compound  symmetry  functional  permittivity at 633 nm (ε1)  permittivity at 633 nm (ε2)
trigonal Ni2LaBaSb2  No. 164  r²SCAN+rVV10  0.06  10
tetragonal In2Sr2Ba  No. 127  r2SCAN  -11  9.8
tetragonal RuNi2U  No. 123  r2SCAN  14  28
La5Sb3Br  P63/mcm  r²SCAN+rVV10  4.1  5.7
orthorhombic Rh3CaSi2  No. 74  r2SCAN  -0.98  15
tetragonal Ru4Y5Ca  No. 123  r2SCAN  -2.3  13
hexagonal Ga3Ir2Ti3  No. 189  r2SCAN  -4.5  32
rhombohedral Al3Ga3Y2  No. 166  r2SCAN  -9.4  32